DFT results

* Ti5CuSn3 [P63/mcm]: r2SCAN mean atomic volume 17.8 Å^3/atom
* Al3O3N [R-3m]: HSE06 mean atomic volume 9.0 Å^3/atom